[SevenNet-l3i5 (machine-learned potential)] lithium lanthanum telluride (LiLaTe2) in R-3m: elastic constant C44 = 5.49 GPa, Poisson's ratio (Hill average) = 0.375, longitudinal speed of sound in a polycrystal = 2.706 km/s, transverse speed of sound in a polycrystal = 1.209 km/s, elastic Debye temperature = 129.0 K
[HSE03] francium ruthenium fluoride (FrRuF6) in R-3m: elastic constant C44 = 2.96 GPa, largest spin moment on one atom = 1.896 μB, Poisson's ratio (Hill average) = 0.310, longitudinal speed of sound in a polycrystal = 1.996 km/s, transverse speed of sound in a polycrystal = 1.048 km/s, elastic Debye temperature = 127.5 K
[PET-OMAD-S (machine-learned potential)] In3GaAlAs5 in R3m: elastic constant C44 = 24.49 GPa, Poisson's ratio (Hill average) = 0.289, Vickers hardness (empirical estimate) = 4.204 GPa, longitudinal speed of sound in a polycrystal = 4.250 km/s, transverse speed of sound in a polycrystal = 2.314 km/s, elastic Debye temperature = 259.2 K
[Stillinger-Weber (force field)] Cd6S2SeTe3 in P3m1: elastic constant C44 = 24.26 GPa, Poisson's ratio (Hill average) = 0.276, longitudinal speed of sound in a polycrystal = 3.833 km/s, transverse speed of sound in a polycrystal = 2.131 km/s, elastic Debye temperature = 228.3 K
[PET-OMat-S (machine-learned potential)] LaHfRh2 intermetallic in P4/mmm: elastic constant C44 = 16.84 GPa, Poisson's ratio (Hill average) = 0.384, longitudinal speed of sound in a polycrystal = 3.813 km/s, transverse speed of sound in a polycrystal = 1.653 km/s, elastic Debye temperature = 204.5 K
[PET-MAD-S 1.6 (machine-learned potential)] Fr2CaZnI6 in P-3m1: elastic constant C44 = 3.70 GPa, Poisson's ratio (Hill average) = 0.254
[GGA-PBEsol] MgGa3 intermetallic in Pm-3m: elastic constant C44 = 15.13 GPa, Poisson's ratio (Hill average) = 0.387, longitudinal speed of sound in a polycrystal = 3.770 km/s, transverse speed of sound in a polycrystal = 1.618 km/s, elastic Debye temperature = 209.2 K
[MACE-MPA-0 (machine-learned potential)] indium gallium aluminum phosphide (InGa3Al4P8) in R3m: elastic constant C44 = 35.21 GPa, Poisson's ratio (Hill average) = 0.295, Vickers hardness (empirical estimate) = 6.164 GPa, longitudinal speed of sound in a polycrystal = 6.536 km/s, transverse speed of sound in a polycrystal = 3.526 km/s, elastic Debye temperature = 421.5 K
[PET-OMat-S (machine-learned potential)] SrZrPt2 intermetallic in P4/mmm: elastic constant C44 = 24.72 GPa, Poisson's ratio (Hill average) = 0.327, longitudinal speed of sound in a polycrystal = 3.479 km/s, transverse speed of sound in a polycrystal = 1.763 km/s, elastic Debye temperature = 209.3 K
[PET-OMAD-S (machine-learned potential)] chalcopyrite TlCuSe2: elastic constant C44 = 26.81 GPa, highest zone-centre vibration of the computed cell = 201.0 cm⁻¹, Poisson's ratio (Hill average) = 0.352, longitudinal speed of sound in a polycrystal = 3.352 km/s, transverse speed of sound in a polycrystal = 1.600 km/s, elastic Debye temperature = 183.0 K
[MACE-MPA-0 (machine-learned potential)] titanium nickel copper silicide (TiNiCuSi2) in I-4m2: elastic constant C44 = 73.56 GPa, Poisson's ratio (Hill average) = 0.315, longitudinal speed of sound in a polycrystal = 6.451 km/s, transverse speed of sound in a polycrystal = 3.355 km/s, elastic Debye temperature = 471.9 K
[PET-MAD-S 1.6 (machine-learned potential)] Cu8SF6 in R-3: elastic constant C44 = 32.20 GPa, Poisson's ratio (Hill average) = 0.375, longitudinal speed of sound in a polycrystal = 3.967 km/s, transverse speed of sound in a polycrystal = 1.772 km/s, elastic Debye temperature = 254.1 K
[PET-OMAD-S (machine-learned potential)] Al3InAs2Sb2 in R3m: elastic constant C44 = 24.30 GPa, Poisson's ratio (Hill average) = 0.283, Vickers hardness (empirical estimate) = 4.167 GPa, longitudinal speed of sound in a polycrystal = 4.511 km/s, transverse speed of sound in a polycrystal = 2.479 km/s, elastic Debye temperature = 273.5 K
[SevenNet-0 (machine-learned potential)] calcium scandium copper silicide (CaScCu2Si2) in P-3m1: elastic constant C44 = 26.68 GPa, Poisson's ratio (Hill average) = 0.304, longitudinal speed of sound in a polycrystal = 5.326 km/s, transverse speed of sound in a polycrystal = 2.826 km/s, elastic Debye temperature = 361.6 K
[PET-OMat-S (machine-learned potential)] MgNb2Ru3 in P4/mmm: elastic constant C44 = 71.26 GPa, Poisson's ratio (Hill average) = 0.274, longitudinal speed of sound in a polycrystal = 5.591 km/s, transverse speed of sound in a polycrystal = 3.119 km/s, elastic Debye temperature = 410.4 K
[GGA-PBEsol] IrCuAl2 in Fm-3m: elastic constant C44 = 110.2 GPa, Drude plasma energy (mean over directions) = 7.220 eV, resistivity times mean free path, ρλ (mean over directions) = 8.407 10⁻¹⁶ Ω m², Poisson's ratio (Hill average) = 0.374
[PET-OMat-S (machine-learned potential)] yttrium titanium niobium germanide (Y2TiNbGe2) in P-4m2: elastic constant C44 = 51.72 GPa, Poisson's ratio (Hill average) = 0.285
[PET-MAD-S 1.6 (machine-learned potential)] BeZn3TeS3 in R3m: elastic constant C44 = 31.64 GPa, Poisson's ratio (Hill average) = 0.281, longitudinal speed of sound in a polycrystal = 5.161 km/s, transverse speed of sound in a polycrystal = 2.850 km/s, elastic Debye temperature = 347.0 K
[PET-MAD-S 1.6+D3(BJ) (machine-learned potential)] Ga3In3P4As2 in P3m1: elastic constant C44 = 29.41 GPa, Poisson's ratio (Hill average) = 0.279, Vickers hardness (empirical estimate) = 5.425 GPa, longitudinal speed of sound in a polycrystal = 4.899 km/s, transverse speed of sound in a polycrystal = 2.712 km/s, elastic Debye temperature = 314.3 K
[PET-MAD-S 1.6 (machine-learned potential)] In2Ga3As4Bi in I-4m2: elastic constant C44 = 31.46 GPa, Poisson's ratio (Hill average) = 0.292, longitudinal speed of sound in a polycrystal = 3.899 km/s, transverse speed of sound in a polycrystal = 2.114 km/s, elastic Debye temperature = 235.0 K
[SevenNet-0 (machine-learned potential)] cesium lanthanum thallium iodide (CsLaTl2I6) in R3: elastic constant C44 = 2.69 GPa, Poisson's ratio (Hill average) = 0.413, longitudinal speed of sound in a polycrystal = 1.556 km/s, transverse speed of sound in a polycrystal = 0.599 km/s, elastic Debye temperature = 53.33 K
[PET-MAD-S 1.6 (machine-learned potential)] Mg2Y2CuAu3 in I4mm: elastic constant C44 = 30.95 GPa, Poisson's ratio (Hill average) = 0.330, longitudinal speed of sound in a polycrystal = 3.529 km/s, transverse speed of sound in a polycrystal = 1.779 km/s, elastic Debye temperature = 218.6 K
[SevenNet-0 (machine-learned potential)] CaSr3N2Br2 in R-3m: elastic constant C44 = 29.92 GPa, Poisson's ratio (Hill average) = 0.254, longitudinal speed of sound in a polycrystal = 4.442 km/s, transverse speed of sound in a polycrystal = 2.551 km/s, elastic Debye temperature = 292.5 K
[PET-OMat-S (machine-learned potential)] In3Al4Sb7 in R3m: elastic constant C44 = 19.93 GPa, Poisson's ratio (Hill average) = 0.285, Vickers hardness (empirical estimate) = 3.354 GPa, longitudinal speed of sound in a polycrystal = 3.959 km/s, transverse speed of sound in a polycrystal = 2.170 km/s, elastic Debye temperature = 225.0 K